Computed values

At the r2SCAN + T-matrix and Boltzmann transport level, interstitial Fe in 3C-SiC in F-43m (charge +2, no free-carrier scattering) (remark: this method missed its lab check on dopants that give free carriers; the defect's scattering is probably a little low; may not be converged in the phonon mesh) shows a lattice contribution to the thermal conductivity at room temperature with 1 × 10¹⁷ defects per cm³ of 504 W/m·K, a 300 K lattice thermal conductivity at a defect density of 1E18 cm-3 of 496 W/m·K, a κ$_{lat}$(300 K) at a defect concentration of 1×10¹⁹ cm⁻³ of 437 W/m·K, a lattice contribution to the thermal conductivity at room temperature with 1 × 10²⁰ defects per cm³ of 256 W/m·K and a lattice thermal conductivity κ$_{L}$ (300 K, 1e21 defects/cm³) of 103 W/m·K.